Calculated properties

- two-dimensional GeS monolayer with the SnS-type lattice, at +1% biaxial strain, in a form with the cell's two metals shifted opposite ways, on the polar form's lattice: r²SCAN+rVV10 (remark: not checked against measurements) total energy with respect to the polar structure 247.92 meV per 4-atom cell
- monolayer SnS in the SnS-type structure, at -2% biaxial strain, in a form with the polar displacement turned along the zigzag axis, on the polar form's lattice: r²SCAN+rVV10 (remark: not checked against measurements) total energy with respect to the polar structure 76.82 meV per 4-atom cell